Heusler HfCu2Al (Fm-3m), neutral Al vacancy, 32-atom cell, from the pure elements | PET-OMat-S (machine-learned potential) | defect formation energy 2.7 eV